The As_Ta defect in B-tantalum pentoxide in C2/c was studied in DFT (r2SCAN) (remark: this charge state isn't settled), where its distance from the As atom to its nearest neighbour, O (charge +2) equals 1.73 Å and its displacement of the As atom from the lattice site (charge +2) equals 0.18 Å.